crystal; symmetry; case; theory; result
Cu3Au-type Cu3Pt; -; tungsten substitutional on platinum, 1 of 8 replaced; r2SCAN; "a-axis lattice constant 3.685 Å; average distance from the dopant site to its 12 nearest neighbors 2.596 Å; lattice volume change on a per-atom basis 0.175 %"
Ca2Ir3P4Rh; No. 21; -; r2SCAN; "a-axis lattice constant 5.823 Å; b-axis length 5.826 Å; c-axis length 9.514 Å"
EuHgGeSe4; Ama2; -; PBEsol; "a-axis lattice constant 10.58 Å; b-axis length 10.42 Å; c-axis length 6.633 Å"
NiAl2; C2/m; -; r2SCAN; "a-axis lattice constant 13.34 Å; b-axis length 2.779 Å; c-axis length 4.460 Å; mass density 4.706 g cm⁻³; average nearest-neighbor distance 2.477 Å; lattice parameter β (conventional cell) 106.0 deg"